First-principles data

Q: What does PBEsol on HSE06 geometries give for a nearest-neighbor O<sub>i</sub>–Si<sub>Zr</sub> pair in monoclinic zirconia (charge +1, spin 1/2, about C1 symmetry, nucleus: Zr with 8 O at 2.04 to 2.71 Å, 2.71 Å from the atom with the most spin) (remark: the isotropic part lacks core polarization)?
A: The ⁹¹Zr anisotropic hyperfine coupling constant b (A∥ = a + 2b) is 0.39 MHz.

Q: What does HSE06 ΔSCF on r²SCAN+rVV10 geometries give for an O atom (bonded to H and Si, and to Hf of the surface; donating an H bond to O) of intact adsorbed SiMe3(OH) on hydroxylated monoclinic HfO2(-111), with 2.3 terminal OH and 2.3 bridging OH per nm² (coverage 0.76 per nm²) (remark: its lab check passed, but had no case like this)?
A: The E<sub>B</sub>(O 1s) (adsorbate-free surface E<sub>vac</sub> = 0, calibrated to one experimental line) is 537.12 eV and the O 1s binding energy shift relative to the substrate peak is 1.92 eV.

Q: What does transition-state theory on rev-vdW-DF2 on r²SCAN+rVV10 geometries give for one F atom on free-standing monolayer 1H-WS<sub>2</sub> with two S vacancies, one in each face and as close as they can be (remark: not checked against measurements; bonds of the sheet break open; only between two bound sites, not for getting free; rough, by a factor of ten or more; no tunnelling)?
A: The log₁₀ of the rate in s⁻¹ of crossing the membrane's permeation barrier from the landing site (T = 25 °C) is -42.4 and the log₁₀ of the rate in s⁻¹ of crossing the membrane's permeation barrier from the landing site (T = 400 °C) is -11.7.

Task: estimate the r²SCAN on r²SCAN+rVV10 geometries result for an N atom (bonded to 2 C and Si, and to Ta of the surface) of intact adsorbed SiMe3(NMe2) on clean Ta(110) (adsorbate coverage of 0.81 per nm²).
Answer: initial-state Bader charge of N (no core hole) -1.48 e, net Bader charge of the core-ionized nitrogen atom, core-hole charge included -1.32 e and adsorbate's uptake of Bader electrons in response to core ionisation (overstates the charge transfer) 0.39